DFT results

zinc-blende Ge0.5Si0.5, Pb-for-Ge substitution / HSE06 / distance from the Pb atom to its nearest neighbour, Si (charge 0): 2.54 Å / displacement of the Pb atom from the lattice site (charge 0): 0.03 Å
4H-SiC, Pb-for-C substitution, lattice site of multiplicity 2 and Wyckoff letter b, bonded to 4 Si, bond lengths averaging 1.88 Å / r2SCAN (remark: this charge state isn't settled) / distance from the Pb atom to its nearest neighbour, Si (charge +3): 2.35 Å / displacement of the Pb atom from the lattice site (charge +3): 0.08 Å / distance from the Pb atom to its nearest neighbour, Si (charge +2): 2.34 Å / displacement of the Pb atom from the lattice site (charge +2): 0.07 Å